Simulation summary

Task: estimate the DD-PBE0 on HSE06 geometries result for Fe on Si's site in α-quartz SiO2 (space group P3221) (charge -1, spin 5/2, about C2 symmetry, nucleus: O with 1 Si at 1.58 Å and 1 Fe at 1.83 Å, 1.83 Å from the atom with the most spin, mean of 2 alike).
Answer: ¹⁷O A$_{iso}$ -14.8 MHz, ¹⁷O axial hyperfine parameter b with A∥ = a + 2b -1.75 MHz, nuclear quadrupole coupling constant of ¹⁷O -3.31 MHz and Voronoi atomic spin population ρ 0.139 electrons

Q: What does r2SCAN on HSE06 geometries give for C on O's site next to F on O's site in monoclinic HfO2 (space group P21/c) (charge 0, spin 1/2, on the O site with 4 Hf at a mean 2.20 Å and the O site with 3 Hf at a mean 2.08 Å, about C1 symmetry, nucleus: O with 4 Hf at 2.13 to 2.27 Å, 2.75 Å from the atom with the most spin) (remark: this charge is never the stable one; in a test radical the isotropic part was over 25% off the all-electron value)?
A: The ¹⁷O A$_{iso}$ is -15.4 MHz and the ¹⁷O axial hyperfine parameter b with A∥ = a + 2b is -6.27 MHz.